Computed values

GeSi2 (Cm) | DFT-PBEsol | unit-cell parameter a 6.742 Å | b 11.68 Å | unit cell dimension c 6.739 Å | ρ 3.421 g/cm3 | average nearest-neighbor distance 2.365 Å | cell angle beta (conventional cell) 109.5 °
TiTaWMo (No. 35), +0.8% biaxial strain parallel to (010) | DFT (LDA) | unit-cell parameter a 3.192 Å | b 4.480 Å | unit cell dimension c 8.831 Å | ρ 13.37 g/cm3 | average nearest-neighbor distance 2.698 Å | minimum first-shell distance around Ta 2.751 Å
Zr₃Sc (No. 221) | DFT-PBE | unit-cell parameter a 4.531 Å | ρ 5.688 g/cm3 | average nearest-neighbor distance 3.204 Å | minimum first-shell distance around Sc 3.204 Å | longest center-to-vertex distance in the Sc coordination polyhedron 3.204 Å
ordered InAs₀.₅P₀.₅ (No. 156), +1% biaxial strain parallel to (0001) | DFT-r2SCAN | unit-cell parameter a 4.280 Å | unit cell dimension c 6.931 Å | ρ 5.067 g/cm3 | average nearest-neighbor distance 2.593 Å | minimum first-shell distance around P 2.570 Å | longest center-to-vertex distance in the P coordination polyhedron 2.598 Å
Mn₃Fe₄Co (No. 12), ε_[100] = +1%, uniaxial | DFT-PBEsol | unit-cell parameter a 7.949 Å | b 5.507 Å | unit cell dimension c 5.613 Å | ρ 8.522 g/cm3 | average nearest-neighbor distance 2.418 Å | minimum first-shell distance around Fe 2.418 Å
Hf3ZrO8 (Pmm2), -1.5% biaxial strain in the (010) plane | DFT-PBEsol | unit-cell parameter a 3.518 Å | b 7.230 Å | unit cell dimension c 5.091 Å | ρ 9.677 g/cm3 | average nearest-neighbor distance 2.063 Å | minimum first-shell distance around Zr 2.060 Å
α-CuInSe₂, -1% biaxial strain parallel to (001) | DFT-PBE | unit-cell parameter a 5.811 Å | unit cell dimension c 11.96 Å | ρ 5.533 g/cm3 | average nearest-neighbor distance 2.494 Å | minimum first-shell distance around Se 2.443 Å | longest center-to-vertex distance in the Se coordination polyhedron 2.647 Å; vs observed: unstrained CuInSe2 (I-42d): density = 5.75 g/cm³; unstrained CuInSe2 (chalcopyrite, I-42d): a = 5.785, c = 11.56 Å (298 K)
Ge₂BiGaTe₅ (No. 156) | rev-vdW-DF2 | unit-cell parameter a 4.217 Å | unit cell dimension c 16.93 Å | ρ 6.761 g/cm3 | average nearest-neighbor distance 2.941 Å